monoclinic Al2S3 in Cc, no. 9, -1.5% (001) biaxial strain; PBEsol; hole eff. mass (directional harmonic avg.) 1.345 m₀; E_strain 2.343 meV per atom; mean biaxial stress (tension positive) -1.173 GPa
CaHBr in P4/nmm, +1% biaxial strain in the (001) plane; HSE06; computed smallest direct gap 4.961 eV